{"formula": "Sr-Ag-Al-Ga compound Sr2Ag6Al3Ga", "sg": "P-6m2", "xc": "hybrid DFT (HSE06)", "ΔEf [eV/atom]": -0.23}
{"formula": "Zn2InNO2", "sg": "Cmc2_1", "xc": "vdW-DF-cx", "ΔEf [eV/atom]": -1.18}
{"formula": "magnesium fluosilicate", "sg": "R-3", "xc": "SevenNet-0 (machine-learned potential)", "ΔEf [eV/atom]": -3.30}
{"formula": "Sc-Pd-Ga compound Sc3Pd2Ga", "sg": "P4/mmm", "xc": "DFT (r2SCAN)", "ΔEf [eV/atom]": -0.85}
{"formula": "Pt-Ag-Ga compound PtAgGa6", "sg": "P-6m2", "xc": "hybrid DFT (HSE06)", "ΔEf [eV/atom]": -0.03}
{"formula": "Lu4HfZrN6", "sg": "C2/m", "xc": "optB88-vdW", "remark": "doubtful: it includes the strain energy of another functional's geometry", "ΔEf [eV/atom]": -2.15}
{"formula": "Zr-Ag-Zn compound ZrAgZn2", "sg": "F-43m", "xc": "MS2", "ΔEf [eV/atom]": -0.16}
{"formula": "zirconium vanadium copper germanide (ZrVCu2Ge4)", "sg": "P4mm", "xc": "DFT-PBEsol", "ΔEf [eV/atom]": -0.36}
{"formula": "lanthanum nickel germanide (La2Ni3Ge)", "sg": "P-6m2", "xc": "DFT (r2SCAN)", "ΔEf [eV/atom]": -0.50}
{"formula": "La-W-Al compound LaW2Al4", "sg": "I4/mmm", "xc": "TPSS", "ΔEf [eV/atom]": -0.19}
{"formula": "magnesium bismuth oxide (MgBiO3)", "sg": "R-3", "xc": "DFT (LDA)", "ΔEf [eV/atom]": -1.68}
{"formula": "magnesium mercury zinc selenide (MgHgZnSe3)", "sg": "P3m1", "xc": "AM05", "ΔEf [eV/atom]": -0.67}
{"formula": "In7P2Sb5", "sg": "R3m", "xc": "DFT (r2SCAN)", "ΔEf [eV/atom]": -0.23}
{"formula": "indium gallium aluminum arsenide (InGaAlAs3)", "sg": "P3m1", "xc": "DFT-PBEsol", "ΔEf [eV/atom]": -0.29}
{"formula": "Ca-Pd-Cu-Ga compound CaPdCuGa2", "sg": "I-4m2", "xc": "DFT-PBEsol", "ΔEf [eV/atom]": -0.50}
{"formula": "Ta2Ti2CN", "sg": "P3m1", "xc": "DFT (r2SCAN)", "ΔEf [eV/atom]": -1.00}